Computed values

LaZn2Al6 (P4/mmm, no. 123) by r²SCAN → shear modulus 18.1 GPa, Young's modulus 50.6 GPa, Poisson ratio 0.40, density 4.38 g/cm³, hydrostatic bulk modulus 82.4 GPa, universal anisotropy index 7.6
Sr3SnN (Pm-3m, no. 221) by r2SCAN+rVV10 → shear modulus 29.9 GPa, Young's modulus 74.0 GPa, Poisson ratio 0.24, density 4.64 g/cm³, hydrostatic bulk modulus 47.1 GPa, universal anisotropy index 0.14
HfTa2Ru (Immm, no. 71) by r²SCAN → shear modulus 99.3 GPa, Young's modulus 256 GPa, Poisson ratio 0.29, density 15.2 g/cm³, hydrostatic bulk modulus 204 GPa, universal anisotropy index 0.07
TiGeF6 (Fm-3m, no. 225) by r2SCAN+U → shear modulus 18.8 GPa, Young's modulus 51.5 GPa, Poisson ratio 0.37, density 2.83 g/cm³, hydrostatic bulk modulus 66.2 GPa, universal anisotropy index 7.5
Ba3NiRuSbO9 (P-3m1) by r2SCAN+U → shear modulus 58.6 GPa, Young's modulus 151 GPa, Poisson ratio 0.29, density 6.66 g/cm³, hydrostatic bulk modulus 120 GPa, universal anisotropy index 0.26
CsRb3Cu2As2 (Pm) by r2SCAN+rVV10 → shear modulus 8.3 GPa, Young's modulus 22.1 GPa, Poisson ratio 0.33, density 4.45 g/cm³, hydrostatic bulk modulus 21.5 GPa, universal anisotropy index 4.0
C2H10N2O12S4Zn3 (C2/c, no. 15) by r2SCAN+rVV10 → shear modulus 13.2 GPa, Young's modulus 34.2 GPa, Poisson ratio 0.29, density 2.78 g/cm³, hydrostatic bulk modulus 26.1 GPa, universal anisotropy index 0.81
Bi2Nb3S6 (P63/mcm) by r²SCAN → shear modulus 26.9 GPa, Young's modulus 71.7 GPa, Poisson ratio 0.34, density 5.87 g/cm³, hydrostatic bulk modulus 72.5 GPa, universal anisotropy index 5.9
Na(N2H4)2(BH4) (Cc, no. 9) by r²SCAN → shear modulus 5.5 GPa, Young's modulus 14.4 GPa, Poisson ratio 0.32, density 1.13 g/cm³, hydrostatic bulk modulus 13.2 GPa, universal anisotropy index 0.92
La3NiAl5 (P-62m) by r²SCAN → shear modulus 36.8 GPa, Young's modulus 92.6 GPa, Poisson ratio 0.26, density 4.91 g/cm³, hydrostatic bulk modulus 63.9 GPa, universal anisotropy index 1.1
Mg2InSb2 (P-3m1, no. 164) by r2SCAN+rVV10 → shear modulus 11.1 GPa, Young's modulus 30.6 GPa, Poisson ratio 0.38, density 4.89 g/cm³, hydrostatic bulk modulus 42.1 GPa, universal anisotropy index 6.0
Y5Mn2Te2 (Cmcm, no. 63) by r2SCAN+rVV10 → shear modulus 34.9 GPa, Young's modulus 87.7 GPa, Poisson ratio 0.26, density 5.67 g/cm³, hydrostatic bulk modulus 59.8 GPa, universal anisotropy index 0.16